Calculations on Sc3Rh2Pt7 (space group P4/mmm, tetragonal) with r2SCAN yield a density of 15.22 g/cm³, an energy above competing phases of 9 meV/atom, a cohesive energy of 6.25 eV/atom and a states at Fermi level of 0.74 per eV per atom.
With r2SCAN, we obtain for Bi2CrSiO8 (space group P21/m, monoclinic) a density of 5.99 g/cm³, an energy above competing phases of 10 meV/atom and a cohesive energy of 4.89 eV/atom.
Calculations on Cu16O7N (space group I-43m, cubic) with r2SCAN yield a density of 6.23 g/cm³, an energy above competing phases of 73 meV/atom, a cohesive energy of 4.00 eV/atom and a states at Fermi level of 0.39 per eV per atom.
With r2SCAN, we obtain for Ti5Os2O2 (space group I4/mmm, tetragonal) a density of 9.51 g/cm³, a cohesive energy of 6.65 eV/atom and a states at Fermi level of 0.156 per eV per atom.
Calculations on ordered Sr0.2Ca0.8O (space group C2/m, monoclinic) with r2SCAN yield a density of 3.77 g/cm³, an energy above competing phases of 20 meV/atom and a cohesive energy of 5.58 eV/atom.
Calculations on Nb14BeAl6C7 (space group P63/m, hexagonal) with r2SCAN yield a density of 6.39 g/cm³, an energy above competing phases of 40 meV/atom, a cohesive energy of 6.57 eV/atom and a states at Fermi level of 0.37 per eV per atom.
In experiments on Au (Fm-3m), the density is 19.32 g/cm³ (cast) and the cohesive energy is 368.2 kJ/mol (enthalpy of atomisation). With r2SCAN, we obtain for dhcp Au a density of 18.63 g/cm³, an energy above competing phases of 2 meV/atom, a cohesive energy of 3.42 eV/atom and a states at Fermi level of 0.27 per eV per atom.
Calculations on ordered WSe1.5S0.5 (space group P63/mmc, hexagonal) with r2SCAN yield a density of 8.34 g/cm³, an energy above competing phases of 1 meV/atom and a cohesive energy of 5.10 eV/atom.
With r²SCAN+rVV10, we obtain for PtCu2Zn (space group P4/mmm) a density of 12.65 g/cm³, an energy above competing phases of -15 meV/atom, a cohesive energy of 4.35 eV/atom and a states at Fermi level of 0.19 per eV per atom.
With r2SCAN, we obtain for Ni3Sn (space group Pmmn, orthorhombic) a density of 9.77 g/cm³, an energy above competing phases of 14 meV/atom, a cohesive energy of 4.43 eV/atom and a states at Fermi level of 0.57 per eV per atom.
Calculations on Ba2MnCu2 (space group P-3m1, trigonal) with r²SCAN+rVV10 yield a density of 4.89 g/cm³, a cohesive energy of 3.20 eV/atom and a states at Fermi level of 0.642 per eV per atom.
Calculations on Y3AsSe3 (space group Immm, orthorhombic) with r²SCAN+rVV10 yield a density of 4.98 g/cm³, an energy above competing phases of 54 meV/atom, a cohesive energy of 5.49 eV/atom and a states at Fermi level of 0.11 per eV per atom.
Calculations on CdGe2I2Br4 (space group P-3m1) with r²SCAN+D4 yield a density of 4.84 g/cm³ and an energy above competing phases of 15 meV/atom.
As measured, V2O5 (orthorhombic, Pmmn) has a density of 3.35 g/cm³. Calculations on V2O5 (space group P21/m) with r²SCAN+U+rVV10 yield a density of 3.54 g/cm³.
Experiment gives ThC (cubic, Fm-3m) a density of 10.6 g/cm³ (298 K). With PBEsol, we obtain for ThC (space group P63/mmc) a density of 11.00 g/cm³, an energy above competing phases of 140 meV/atom and a states at Fermi level of 0.63 per eV per atom.
Calculations on Hg3CdIn2O4(BO3)2 (space group Pbam, orthorhombic) with r2SCAN yield a density of 8.02 g/cm³, an energy above competing phases of 55 meV/atom and a cohesive energy of 4.16 eV/atom.
Calculations on Fe14Pd44BeSi (space group Pm, monoclinic) with r2SCAN yield a density of 10.65 g/cm³, an energy above competing phases of 29 meV/atom, a cohesive energy of 4.41 eV/atom and a states at Fermi level of 0.43 per eV per atom.
With r2SCAN, we obtain for ZnGe2I6 (space group P-3m1) a density of 4.94 g/cm³, an energy above competing phases of 50 meV/atom and a cohesive energy of 2.25 eV/atom.
In experiments on Cu2ZnSiSe4 (orthorhombic, Pmn21), the density is 5.22 g/cm³ (experimental density). Calculations on Cu2ZnSiSe4 (space group P-42m, tetragonal) with r2SCAN yield a density of 5.28 g/cm³, an energy above competing phases of 22 meV/atom and a cohesive energy of 3.48 eV/atom.
With r2SCAN, we obtain for SrPd5P3 (space group Cmcm, orthorhombic) a density of 7.73 g/cm³, a cohesive energy of 4.32 eV/atom and a states at Fermi level of 0.346 per eV per atom.
Calculations on Ta2Te2O9 (space group Pbcn, orthorhombic) with r2SCAN yield a density of 7.27 g/cm³, an energy above competing phases of 51 meV/atom and a cohesive energy of 5.66 eV/atom.
With r2SCAN, we obtain for Mg2V4B9 (space group Cmcm) a density of 4.39 g/cm³, an energy above competing phases of 119 meV/atom, a cohesive energy of 5.71 eV/atom and a states at Fermi level of 0.31 per eV per atom.
Calculations on Nb7S12F (space group R3, rhombohedral) with r²SCAN+rVV10 yield a density of 4.69 g/cm³, an energy above competing phases of 30 meV/atom, a cohesive energy of 5.65 eV/atom and a states at Fermi level of 0.42 per eV per atom.
Calculations on LiNi5O6 (space group C2/m, monoclinic) with r2SCAN yield a density of 6.25 g/cm³, an energy above competing phases of 11 meV/atom and a cohesive energy of 4.78 eV/atom.